{"formula": "AlSe₄V", "sg": "No. 82", "xc": "GGA-PBE", "remark": "doubtful: it includes the strain energy of another functional's geometry", "heat of formation [eV atom⁻¹]": -0.57}
{"formula": "CdZn3S4", "sg": "R3m", "xc": "GGA-PBE", "mean atomic volume [Å³/atom]": 21.6}
{"formula": "LuO₇ScSi₂", "sg": "No. 5", "case": "at 8 GPa", "xc": "r²SCAN", "lattice parameter a [Å]": 6.595, "cell length b [Å]": 8.437, "length of lattice vector c [Å]": 4.626, "calculated density [g/cm3]": 5.107, "average distance from each atom to its closest neighbor [Å]": 1.705}
{"formula": "Ge7C", "sg": "P3m1", "xc": "PET-MAD-S 1.6 (machine-learned potential)", "elastic tensor component C44 [GPa]": 39.30, "Poisson's ratio (Voigt–Reuss–Hill average)": 0.243, "Vickers hardness (empirical model) [GPa]": 7.172, "polycrystalline longitudinal sound velocity [km/s]": 5.101, "v_t (polycrystal) [km/s]": 2.971, "elastic-constant Debye temperature T_D [K]": 361.1}
{"formula": "GaIMgSe₂", "sg": "No. 10", "xc": "GGA-PBEsol", "theoretical VBM–CBM gap [eV]": 0.38}
{"formula": "Ag₃In₃Li₂", "sg": "No. 8", "xc": "GGA-PBE", "mean atomic volume [Å³/atom]": 19.3}
{"formula": "orthorhombic GeS", "sg": "No. 62", "case": "+2% uniaxial strain along [010], other dimensions held", "xc": "rev-vdW-DF2", "average distance from each atom to its closest neighbor [Å]": 2.452, "shortest bond length from Ge to its first coordination sphere [Å]": 2.452, "longest Ge–neighbour distance in the first coordination sphere [Å]": 2.487}
{"formula": "SSnTe", "sg": "No. 156", "case": "at 2 GPa", "xc": "PBE+D3(BJ)", "ΔV/V_0 [%]": -4.633}
{"formula": "Cu₂TiZr", "sg": "No. 8", "case": "+0.5% uniaxial strain along [001]", "xc": "GGA-PBEsol", "longest Ti–neighbour distance in the first coordination sphere [Å]": 3.225, "average strain perpendicular to the loading direction [%]": -0.518}
{"formula": "Mo₂SSe₂Te", "case": "nanosheet", "xc": "rSCAN", "remark": "doubtful", "ionization potential [eV]": 5.14}
{"formula": "F₆K₂MgMn", "sg": "No. 12", "xc": "PET-OMat-S+D3(BJ) (machine-learned potential)", "compression modulus [GPa]": 56}
{"formula": "fluorite-type CoSi₂", "xc": "GGA-PBEsol", "remark": "without LO-TO splitting", "ω_max(Γ) [cm-1]": 344}